Simulation summary

- YInAl2N4 (I-4): DFT (PBEsol) shear modulus (Hill average) 57.74 GPa, Young's modulus (Hill average) 154.3 GPa, elastic constant C11 224.1 GPa, elastic constant C12 128.2 GPa, elastic constant C13 139.2 GPa
- Al1 V5 (No. 123): PET-OMat-S (machine-learned potential) shear modulus (Hill average) 40.39 GPa, Young's modulus (Hill average) 111.6 GPa, elastic constant C11 238.9 GPa, elastic constant C12 121.1 GPa, elastic constant C13 114.6 GPa, elastic constant C33 231.2 GPa
- Au1 Ca2 Sr1 (No. 99): PET-OMat-S (machine-learned potential) shear modulus (Hill average) 11.12 GPa, Young's modulus (Hill average) 28.42 GPa, elastic constant C11 41.95 GPa, elastic constant C12 9.33 GPa, elastic constant C13 15.19 GPa, elastic constant C33 29.73 GPa
- Ga1 O1 Sc3 (No. 221): SevenNet-l3i5 (machine-learned potential) shear modulus (Hill average) 52.22 GPa, Young's modulus (Hill average) 124.8 GPa, elastic constant C11 142.7 GPa, elastic constant C12 31.06 GPa, elastic constant C44 49.96 GPa, Poisson's ratio (Hill average) 0.195
- ordered KLiS0.5Se0.5 (No. 99): DFT (PBEsol) shear modulus (Hill average) 17.71 GPa, Young's modulus (Hill average) 43.94 GPa, elastic constant C11 57.20 GPa, elastic constant C12 10.96 GPa, elastic constant C13 18.77 GPa
- Cs1 Nb1 S2 (No. 187): MACE-MPA-0+D3(BJ) (machine-learned potential) shear modulus (Hill average) 49.74 GPa, Young's modulus (Hill average) 125.8 GPa, elastic constant C11 177.5 GPa, elastic constant C12 69.60 GPa, elastic constant C13 41.04 GPa, elastic constant C33 150.5 GPa
- Al2 S1 Se2 (No. 44): PET-OMAD-S (machine-learned potential) shear modulus (Hill average) 17.59 GPa, Young's modulus (Hill average) 43.31 GPa, Poisson's ratio (Hill average) 0.231, longitudinal speed of sound in a polycrystal 3.828 km/s, transverse speed of sound in a polycrystal 2.263 km/s, elastic Debye temperature 260.2 K
- AlAsO4 (Cmmm): PET-OMat-S+D3(BJ) (machine-learned potential) shear modulus (Hill average) 142.1 GPa, Young's modulus (Hill average) 350.1 GPa, energy relative to the I-4 structure -65.30 meV/atom, Poisson's ratio (Hill average) 0.231, longitudinal speed of sound in a polycrystal 9.003 km/s, transverse speed of sound in a polycrystal 5.322 km/s